B3LYP-D4/C-PCM predicts that the breaking of the Si-O bond in a cluster model of SiO₂, SiF₃-OSiH₃, on reaction with HF₂⁻ in the aqueous phase (3 further explicit waters, etchant at 1 mol/L, associative path) (remark: this method missed its lab check) has a ΔG at 25 °C from the lower to the upper of the two points defining the ωB97M-V barrier of 27.7 kJ/mol.